* V<sub>2</sub>ZrHfSe<sub>8</sub> [P2/m]: rev-vdW-DF2 shortest distance from Hf to its first shell of neighbours 2.647 Å, longest distance from Hf to its first shell of neighbours 2.649 Å